| compound | space group | case | theory | remark | result |
|---|---|---|---|---|---|
| Sr2NiCuAs2 | P-6m2 | - | HISS | - | elastic constant C33 105.9 GPa; elastic constant C44 37.33 GPa; Voigt-Reuss-Hill Poisson ratio ν_VRH 0.269; aggregate compressional wave velocity V_P 4.581 km/s; shear sound speed (polycrystalline) 2.576 km/s; θ_D from elastic constants 305.2 K |
| MgCd2S2Te | No. 156 | - | GGA-PBEsol | - | lowest zone-center optical phonon frequency (negative if imaginary) 31.01 cm-1; directionally averaged lattice thermal conductivity κ_L at 300 K 5.001 W m⁻¹ K⁻¹; κ_L perpendicular to c at 300 K 5.862 W m⁻¹ K⁻¹; phonon thermal conductivity along the c-axis at 300 K 3.279 W m⁻¹ K⁻¹; isotropic average of the lattice thermal conductivity tensor at 300 K in the absence of isotopic disorder 5.133 W m⁻¹ K⁻¹ |
| Pd2P4SO11 | P2 | - | GGA-PBEsol | - | volume 14.6 Å³/atom |
| Ta8Ge3C | No. 89 | - | HSE | without LO-TO splitting | highest-frequency Γ mode without LO–TO splitting 344 cm-1 |
| Rb4HCl2Br | P2/m | -1% uniaxial strain along [100] | HSE | - | cell parameter a 8.050 Å; unit-cell parameter b 4.712 Å; cell length c 8.178 Å; ρ 2.801 g/cm^3; avg. NN distance r_NN 3.273 Å; shortest Cl nearest-neighbour distance 3.260 Å |
| Al5As3Sb2 | No. 119 | - | GGA-PBEsol | without LO-TO splitting | highest-frequency Γ mode without LO–TO splitting 361 cm-1 |
| ZnMgCdSSe2 | No. 9 | +0.75% [010] uniaxial strain | HSE | - | calculated E_g (direct) 2.661 eV |
| ZrHfY4N6 | No. 12 | -3.6% isotropic strain within the (001) plane | r²SCAN | - | volume 12.8 Å³/atom |
| Al3Ga4P4As3 | No. 160 | - | MACE-MPA-0 (machine-learned potential) | - | lowest zone-center optical phonon frequency (negative if imaginary) 39.44 cm-1 |
| AlPtPd2 | No. 123 | - | r²SCAN | - | in-plane ρ_0 × λ (⊥ c) 7.559 10⁻¹⁶ Ω m²; c-axis resistivity scaling figure of merit (ρ_0λ) 10.71 10⁻¹⁶ Ω m² |
| IrLaAs2 | No. 166 | - | r²SCAN | - | E_form -1.05 eV/atom |
| LuLaNSeF | No. 12 | - | GGA-PBEsol | - | static dielectric constant 14.0 |